DFT results

perovskite BaTiO3 with 4 Na for Ba and 4 Nb for Ti in 8 formula units, one quasi-random cell, stress-free, space group Cc by r2SCAN+rVV10 (remark: not checked against measurements) → Na-site ECoN 9.4, largest deviation of Na from its ideal lattice site 0.42 Å, average bond length at the Ti sites 1.937 Å, minimum Ti bond distance d_min 1.792 Å, Ti-site ECoN 5.1, largest deviation of Ti from its ideal lattice site 0.24 Å